When Mg2Pb3Se5 (I4/mmm) (-0.8% uniaxial strain along [100]) is calculated with optB88-vdW, the hole effective mass (harmonic mean over directions) is 0.202 m0.
When rhombohedral LaHgTe2 (No. 166) is calculated with SevenNet-0 (machine-learned potential), the elastic stiffness constant C11 is 26.07 GPa, the elastic stiffness constant C12 is 18.20 GPa, the elastic stiffness constant C13 is 6.91 GPa, the elastic stiffness constant C33 is 15.84 GPa and the elastic stiffness constant C44 is -15.95 GPa.